Calculated properties

compound	method	remark	result
β-gallia-structured Ga₂O₃(010)/Os(0001) interface	r2SCAN+rVV10	this method failed a lab check: a work of adhesion's change between two substrates	work of separation 2.54 J m⁻²; adhesion energy Wad (capped at twice the metal's surface energy) 2.54 J m⁻²; θc 108 °
TaS₂(0001) on a ZrSi₂(010) substrate, lattice match 4	r2SCAN+rVV10	-	work of separation 2.52 J m⁻²; shortest nearest-neighbour distance across the interface 2.52 Å; contact potential difference 2.67 eV